DFT results

MgCdZnO3 (space group P3m1), (0001) biaxial strain, ε = -1% by LDA (VWN) → hole effective mass mh* harmonically averaged over directions 1.107 mₑ